Computed values

## ordered InTe0.5Se0.5, 2D sheet, 2L, parallel, top-layer Se over bottom-layer Te
PBE+D3(BJ) results
lattice constant a: 4.153 Å
mean distance to the nearest neighbour: 2.746 Å
height between the outermost atoms: 14.83 Å
spacing of the two layers' centres: 9.345 Å

## ordered In0.5Ga0.5Se, 2D sheet, bilayer, 180° twist, Se above a hollow site
PBE+D3(BJ) results
lattice constant a: 3.896 Å
mean distance to the nearest neighbour: 2.572 Å
height between the outermost atoms: 13.22 Å
spacing of the two layers' centres: 8.105 Å

## Sn2SSe in P4/mmm
GGA-PBE results
lattice constant a: 4.211 Å
lattice constant c: 5.948 Å
density: 5.487 g/cm³
mean distance to the nearest neighbour: 2.974 Å
mean distance from S to its 6 nearest neighbours: 2.976 Å

## ordered ZrS0.5Se1.5 in P-3m1, no. 164
rVV10 results
lattice constant a: 3.704 Å
lattice constant c: 25.39 Å
density: 4.969 g/cm³
mean distance to the nearest neighbour: 2.698 Å
mean distance from Zr to its 6 nearest neighbours: 2.711 Å

## TaS2 (tantalum disulphide), 2D sheet, double layer, interlayer rotation 180°, S at the Ta top site
PBE+D3(BJ) results
lattice constant a: 3.306 Å
mean distance to the nearest neighbour: 2.469 Å
height between the outermost atoms: 9.167 Å
spacing of the two layers' centres: 6.029 Å

## PdNiGeSi in Pm
GGA-PBEsol results
lattice constant a: 5.471 Å
lattice constant b: 3.393 Å
lattice constant c: 5.952 Å
density: 7.990 g/cm³
mean distance to the nearest neighbour: 2.353 Å
β of the conventional cell: 90.03 °

## SnSTe, sheet, two layers, parallel, Te over S
r2SCAN+D3(BJ) results
lattice constant a: 3.870 Å
mean distance to the nearest neighbour: 2.726 Å
height between the outermost atoms: 10.34 Å
spacing of the two layers' centres: 7.091 Å

## MoTe2, sheet, two layers, turned 180°, Te over Mo
rev-vdW-DF2 results
lattice constant a: 3.546 Å
mean distance to the nearest neighbour: 2.737 Å
height between the outermost atoms: 10.70 Å
spacing of the two layers' centres: 7.063 Å

## PtTe2, sheet, two layers, parallel, Te over a deeper Te
PBE+D3(BJ) results
lattice constant a: 4.005 Å
mean distance to the nearest neighbour: 2.691 Å
height between the outermost atoms: 7.977 Å
spacing of the two layers' centres: 5.187 Å

## Li2FeO2 in P-3m1, no. 164
GGA-PBEsol results
lattice constant a: 3.070 Å
lattice constant c: 5.224 Å
density: 3.962 g/cm³
mean distance to the nearest neighbour: 1.938 Å
mean distance from Fe to its 6 nearest neighbours: 2.178 Å

## BaNi2As2 in C2/m
GGA-PBEsol results
lattice constant a: 12.10 Å
lattice constant b: 4.113 Å
lattice constant c: 4.143 Å
density: 6.906 g/cm³
mean distance to the nearest neighbour: 2.528 Å
β of the conventional cell: 109.3 °

## VS2 (vanadium(IV) sulfide), 2D sheet, bilayer, 0° twist, S atop S
PBE+D3(BJ) results
lattice constant a: 3.137 Å
mean distance to the nearest neighbour: 2.343 Å
height between the outermost atoms: 9.302 Å
spacing of the two layers' centres: 6.315 Å